Q: What does r2SCAN-D4//ωB97X-D3(BJ) give for the gas-phase dissociative ionization e⁻ + CHFBrI → CHFBr + I⁺ + 2 e⁻?
A: The thermochemical reaction threshold ΔE(0 K) is 12.34 eV.

Task: estimate the HSE06 on r2SCAN geometries result for an O atom (bonded to 1 In and 3 Zn at 1.96 to 2.28 Å) in a-In–Ga–Zn–O with cation ratio In:Ga:Zn = 1:1:4 (pristine structure from quench run 2) (remark: such values missed their lab check; a learned potential made the glass).
Answer: ¹⁷O QCC (C_Q) 4.27 MHz